Simulation summary

crystal & space group & method & result \\
\hline
BaMgAu4Ga2 & R-3m & r²SCAN & worst-axis resistivity scaling figure of merit ρ0 × λ 40.7 ×10⁻¹⁶ Ω m² \\
Fe2Ni & Cmcm & r²SCAN & worst-axis resistivity scaling figure of merit ρ0 × λ 10.2 ×10⁻¹⁶ Ω m²; spin polarisation of the current 75 % \\
HfRuAl & P-62m & r²SCAN & worst-axis resistivity scaling figure of merit ρ0 × λ 16.7 ×10⁻¹⁶ Ω m² \\
Pu2Pt4GaSi3 & P-4m2 & r²SCAN & worst-axis resistivity scaling figure of merit ρ0 × λ 41.5 ×10⁻¹⁶ Ω m² \\
TaMnAl & Imma & r²SCAN & worst-axis resistivity scaling figure of merit ρ0 × λ 49.9 ×10⁻¹⁶ Ω m² \\
CaPtAl4 & Cmcm & r²SCAN & worst-axis resistivity scaling figure of merit ρ0 × λ 28.2 ×10⁻¹⁶ Ω m² \\
Au4Ge2Bi3 & P-1 & r²SCAN & worst-axis resistivity scaling figure of merit ρ0 × λ 17.2 ×10⁻¹⁶ Ω m² \\
Sr2CaAlGe2 & Ibam & r²SCAN & worst-axis resistivity scaling figure of merit ρ0 × λ 74.5 ×10⁻¹⁶ Ω m²; spin polarisation of the current 31 % \\